With HSE06, with r2SCAN's spin-orbit correction, we obtain for AsS2 (P2_1) a calculated energy gap of the cell's light-absorbing material of 2.05 eV.

With HSE06, with r2SCAN's spin-orbit correction, we obtain for In2TeS2 (I41md) a calculated energy gap of the cell's light-absorbing material of 2.40 eV.

With HSE06, with r2SCAN's spin-orbit correction, we obtain for ordered Mg0.25Cd0.25Zn0.5Te (I-42m) a calculated energy gap of the cell's light-absorbing material of 1.91 eV.

With HSE06, with r2SCAN's spin-orbit correction, we obtain for ordered In0.75Al0.25Sb (P-43m) a calculated energy gap of the cell's light-absorbing material of 0.63 eV.